{"compound": "monoclinic KNa₂HfF₈", "space_group": "No. 10", "method": "r2SCAN shifted to the HSE06 gap", "refractive index at long wavelengths": 1.43, "electronic permittivity": 2.05, "refractive index at 589 nm": 1.45, "birefringence at long wavelengths": 0.159, "birefringence at 589 nm": 0.197, "Abbe number": 28}
{"compound": "Cs2MoF7", "space_group": "C2/c", "method": "r2SCAN+U shifted to the HSE06 gap", "refractive index at long wavelengths": 1.60, "electronic permittivity": 2.57, "refractive index at 589 nm": 1.63, "birefringence at long wavelengths": 0.039, "birefringence at 589 nm": 0.041, "onset of direct absorption at 1 per μm [eV]": 5.04}
{"compound": "monoclinic SrPb₂Br₆·5H₂O", "space_group": "No. 15", "method": "r2SCAN shifted to the HSE06 gap+SOC", "refractive index at long wavelengths": 1.98, "electronic permittivity": 3.93, "refractive index at 589 nm": 2.07, "birefringence at long wavelengths": 0.036, "birefringence at 589 nm": 0.047, "Abbe number": 15}
{"compound": "tetragonal SrZnBr₄", "space_group": "No. 88", "method": "r2SCAN+rVV10 shifted to the HSE06 gap", "refractive index at long wavelengths": 1.88, "electronic permittivity": 3.53, "refractive index at 589 nm": 1.92, "birefringence at long wavelengths": 0.024, "birefringence at 589 nm": 0.027, "Abbe number": 31}
{"compound": "trigonal Ac₂AsH₂Cl", "space_group": "No. 164", "method": "r2SCAN shifted to the HSE06 gap", "refractive index at long wavelengths": 2.61, "electronic permittivity": 6.81, "refractive index at 589 nm": 2.91, "birefringence at long wavelengths": 0.078, "birefringence at 589 nm": 0.105, "onset of direct absorption at 1 per μm [eV]": 2.34}
{"compound": "C7H7Cl2N", "space_group": "P21/c", "method": "r2SCAN+rVV10 shifted to the HSE06 gap", "refractive index at long wavelengths": 1.76, "electronic permittivity": 3.11, "refractive index at 589 nm": 1.80, "birefringence at long wavelengths": 0.202, "birefringence at 589 nm": 0.230, "Abbe number": 30}
{"compound": "rozenite (FeSO₄·4H₂O)", "observed": "refractive index = 1.533 (at 589 nm)", "method": "r2SCAN+U+rVV10 shifted to the HSE06 gap", "refractive index at long wavelengths": 1.57, "electronic permittivity": 2.47, "refractive index at 589 nm": 1.58, "birefringence at long wavelengths": 0.019, "birefringence at 589 nm": 0.019, "Abbe number": 70}
{"compound": "monoclinic Cs₂Hg₃I₈·H₂O", "space_group": "No. 8", "method": "r2SCAN+rVV10 shifted to the HSE06 gap", "refractive index at long wavelengths": 2.12, "electronic permittivity": 4.49, "refractive index at 589 nm": 2.28, "birefringence at long wavelengths": 0.134, "birefringence at 589 nm": 0.171, "onset of direct absorption at 1 per μm [eV]": 2.61}
{"compound": "Na2BaRuF8", "space_group": "P2/m", "method": "r2SCAN shifted to the HSE06 gap", "refractive index at long wavelengths": 1.51, "electronic permittivity": 2.29, "refractive index at 589 nm": 1.53, "birefringence at long wavelengths": 0.058, "birefringence at 589 nm": 0.062, "onset of direct absorption at 1 per μm [eV]": 4.15}
{"compound": "hibonite (CaAl₁₂O₁₉)", "observed": "refractive index = 1.7 (single crystal, approximate, 1-2% Nd)", "method": "r2SCAN shifted to the HSE06 gap", "refractive index at long wavelengths": 1.71, "electronic permittivity": 2.94, "refractive index at 589 nm": 1.73, "birefringence at long wavelengths": 0.007, "birefringence at 589 nm": 0.007, "Abbe number": 77}
{"compound": "monoclinic C₁₀H₁₆N₄O₅", "space_group": "No. 15", "method": "r2SCAN+rVV10 shifted to the HSE06 gap", "refractive index at long wavelengths": 1.63, "electronic permittivity": 2.66, "refractive index at 589 nm": 1.65, "birefringence at long wavelengths": 0.197, "birefringence at 589 nm": 0.211, "Abbe number": 40}
{"compound": "monoclinic SrScO(AsO₄)", "space_group": "No. 15", "method": "r2SCAN shifted to the HSE06 gap", "refractive index at long wavelengths": 1.80, "electronic permittivity": 3.25, "refractive index at 589 nm": 1.83, "birefringence at long wavelengths": 0.129, "birefringence at 589 nm": 0.141, "Abbe number": 44}
{"compound": "tetragonal Li₂NpPuN₄", "space_group": "No. 119", "method": "r2SCAN shifted to the HSE06 gap", "refractive index at long wavelengths": 3.22, "electronic permittivity": 10.4, "refractive index at 589 nm": 3.65, "birefringence at long wavelengths": 0.042, "birefringence at 589 nm": 0.752, "onset of direct absorption at 1 per μm [eV]": 1.34}
{"compound": "monoclinic Rb₃TlIn₂O₆", "space_group": "No. 12", "method": "r2SCAN shifted to the HSE06 gap", "refractive index at long wavelengths": 1.98, "electronic permittivity": 3.92, "refractive index at 589 nm": 2.04, "birefringence at long wavelengths": 0.098, "birefringence at 589 nm": 0.108, "Abbe number": 19}
{"compound": "rhombohedral NaSr₃RuO₆", "space_group": "No. 167", "method": "r2SCAN shifted to the HSE06 gap", "refractive index at long wavelengths": 2.10, "electronic permittivity": 4.39, "refractive index at 589 nm": 2.22, "birefringence at long wavelengths": 0.006, "birefringence at 589 nm": 0.006, "Abbe number": 9.0}
{"compound": "orthorhombic CsTcO₄", "space_group": "No. 62", "method": "r2SCAN shifted to the HSE06 gap", "refractive index at long wavelengths": 1.87, "electronic permittivity": 3.49, "refractive index at 589 nm": 1.92, "birefringence at long wavelengths": 0.006, "birefringence at 589 nm": 0.007, "Abbe number": 24}